Calculated properties

[HSE06+D3(BJ)] VNO₂F₆ [Cmmm]: computed minimum direct band gap = 5.230 eV, G_Hill = 9.55 GPa, VRH-averaged elastic modulus E = 23.91 GPa, ν_VRH = 0.252
[PBEsol+D3(BJ)] GaAl₅N₆ [P3m1]: computed minimum direct band gap = 3.284 eV
[TM] 1T-hafnium(IV) sulfide [P3̄m1]: computed minimum direct band gap = 1.948 eV
[HSEsol] Y₂ScInN₄ [P4/mmm], (001) biaxial strain, ε = -1.5%: computed minimum direct band gap = 0.905 eV
[HSE] Al3PAs2 [Imm2], at 2 GPa: computed minimum direct band gap = 2.251 eV
[r²SCANh] InS [R-3m], +1.5% shear strain between [11-20] and [0001]: computed minimum direct band gap = 1.808 eV [lab value: unstrained InS (β, orthorhombic): smallest direct gap 2.58 eV]
[HSE06+D3(BJ)] AlPS₄ (aluminium thiophosphate) [I222]: computed minimum direct band gap = 3.849 eV
[DFT-LDA] K₂Pt [Fm3̄m]: computed minimum direct band gap = 1.598 eV